When an oxygen-site vacancy (V_{O}) in a-Zn0.2Sn0.2O0.6 (mean over sites) is calculated with r2SCAN (remark: the same calculation in HSE06 failed its lab check; a learned potential made the glass; only 1 of 6 sites gave a value), the (0/-1) acceptor level above the valence band is 2.59 eV.